Calculated properties

| compound | space group | functional | result |
|---|---|---|---|
| Ca₂HFBr₂ | No. 115 | rVV10 | VRH shear modulus G 20.24 GPa; polycrystalline Young's modulus (Hill) 50.02 GPa; single-crystal elastic constant C11 90.98 GPa; single-crystal elastic constant C12 20.26 GPa; single-crystal elastic constant C13 22.91 GPa; single-crystal elastic constant C33 25.59 GPa |
| Ag₂SnSe₃ | No. 36 | DFT (r2SCAN) | V/N 28 Å³ per atom |